Calculated properties

When the complex formed by substitutional S and Ni at an interstitial site in silicon-I (charge +1, spin 1/2, about C1 symmetry, nucleus: S with 1 Ni at 2.22 Å and 3 Si at 2.29 to 2.49 Å, part of the defect, 2.22 Å from the atom with the most spin) is calculated with r2SCAN on HSE06 geometries, the quadrupole coupling eQVzz/h of ³³S is 19.2 MHz and the net spin on the atom (in its Voronoi cell) is 0.066 electrons.
When the complex formed by a S substitutional on O and a Zr substitutional on Si in alpha-quartz silica (P3221, #154) (charge +1, spin 1/2, about C1 symmetry, nucleus: S with 1 Si at 2.13 Å and 1 Zr at 2.75 Å, part of the defect and with the most spin) is calculated with r2SCAN on HSE06 geometries, the quadrupole coupling eQVzz/h of ³³S is -38.4 MHz and the net spin on the atom (in its Voronoi cell) is 0.852 electrons.
We ran DD-PBE0 on HSE06 geometries on the complex formed by a Fe substitutional on Ga and a S substitutional on N in wurtzite gallium nitride (charge 0, spin 2, about Cs symmetry, nucleus: S with 3 Ga at 2.23 to 2.24 Å and 1 Fe at 2.29 Å, part of the defect, 2.29 Å from the atom with the most spin) and found that its quadrupole coupling eQVzz/h of ³³S is 5.88 MHz and its net spin on the atom (in its Voronoi cell) is 0.059 electrons.
We ran r2SCAN on HSE06 geometries on S on C's site next to Si on C's site in C (Fd-3m) (charge -1, spin 1/2, about Cs symmetry, nucleus: S with 3 C at 1.72 to 1.97 Å and 1 Si at 1.93 Å, part of the defect, 1.97 Å from the atom with the most spin) and found that its quadrupole coupling eQVzz/h of ³³S is -20.2 MHz and its net spin on the atom (in its Voronoi cell) is 0.238 electrons.
When S on N's site next to S on N's site in wurtzite AlN (P63mc) (charge -1, spin 1/2, about Cs symmetry, nucleus: S with 4 Al at 2.21 to 2.25 Å, part of the defect, 2.25 Å from the atom with the most spin) is calculated with DD-PBE0 on HSE06 geometries, the quadrupole coupling eQVzz/h of ³³S is 3.03 MHz and the net spin on the atom (in its Voronoi cell) is 0.000 electrons.
We ran HSE on a S substitutional on O in B1 magnesium oxide (charge +1, spin 1/2, about D2h symmetry, nucleus: S with 6 Mg at 2.31 to 2.33 Å, part of the defect and with the most spin) and found that its quadrupole coupling eQVzz/h of ³³S is -37.4 MHz, its field-gradient asymmetry η is 0.05, its net spin on the atom (in its Voronoi cell) is 0.484 electrons, its net s spin on the atom (in its PAW sphere) is 0.009 electrons and its net p spin on the atom (in its PAW sphere) is 0.345 electrons.
When the complex formed by a Lu substitutional on Hf and a S substitutional on O in monoclinic hafnium oxide (charge 0, spin 1/2, on the O site with 3 Hf at a mean 2.08 Å, about C1 symmetry, nucleus: S with 2 O at 2.35 to 2.57 Å, 3 Hf at 2.44 to 2.76 Å and 1 Lu at 2.89 Å, part of the defect and with the most spin) is calculated with DD-PBE0 on HSE06 geometries (remark: this charge is never the stable one), the quadrupole coupling eQVzz/h of ³³S is -31.4 MHz and the net spin on the atom (in its Voronoi cell) is 0.556 electrons.
When C on Si's site next to S on C's site in 4H-SiC (P63mc) (4H polytype, charge +1, spin 1/2, on the hexagonal site of C and the quasi-cubic site of Si, about Cs symmetry, nucleus: S with 3 Si at 2.13 to 2.15 Å, part of the defect, 2.45 Å from the atom with the most spin) is calculated with PBEsol on HSE06 geometries, the quadrupole coupling eQVzz/h of ³³S is 13.8 MHz and the net spin on the atom (in its Voronoi cell) is 0.040 electrons.
We ran r2SCAN on HSE06 geometries on the complex formed by Ga on the As site and a S substitutional on As in cubic gallium arsenide (charge +1, spin 1, about Cs symmetry, nucleus: S with 4 Ga at 2.44 to 2.50 Å, part of the defect, 4.03 Å from the atom with the most spin) (remark: the ground state is unsure) and found that its quadrupole coupling eQVzz/h of ³³S is 3.29 MHz and its net spin on the atom (in its Voronoi cell) is 0.004 electrons.